First-principles data

| compound | system | theory | remark | quadrupole coupling C_Q of ¹⁷O [MHz] | field-gradient asymmetry η |
|---|---|---|---|---|---|
| amorphous InGaZnO4 of low density (5.24 g/cm³) | O atom (bonded to 2 Ga and 1 Zn; 2.72 Å from the defect) at an O vacancy holding one H (charge +1; as H on metal; the missing O was bonded to 2 Ga and 1 Zn; nearest metals Ga at 1.7 Å, Ga at 1.8 Å, Zn at 3.4 Å, Ga at 3.9 Å and In at 3.9 Å) | r2SCAN | such values missed their lab check; a learned potential made the glass | 4.57 | 0.83 |